DFT results

compound & case & theory & remark & position of the +2/0 charge transition level relative to the valence-band maximum of 4H-SiC [eV] \\
\hline
V_O near the SiO2/4H-SiC interface, polar (0001) and (000-1) faces & 2.6 Å into the a-SiO2 from interface 1, (0001) Si face of 4H-SiC in contact with SiO2, bonded to 2 Si & HISS & one site in one model; not converged with the cell's size; the same calculation in HSE06 missed its lab check & 0.97 \\